Computed values

- Rb3SbTe4 in #161: G0W0 with spin-orbit coupling computed electronic band gap 1.8 eV
- CrNiSi2 in R3, no spin: r²SCAN volume per atom 11 A^3/atom
- BaCa2O3 in P-3m1: r²SCAN ρ_calc 4.58 g/cc, energy relative to the most stable decomposition products 88 meV atom⁻¹, E_coh per atom 5.43 eV/atom
- Cs2EuO2 in #2: r²SCAN ρ_calc 3.26 g/cc, energy relative to the most stable decomposition products 48 meV atom⁻¹, E_coh per atom 3.78 eV/atom, total density of states (TDOS) at E_F 0.73 per eV per atom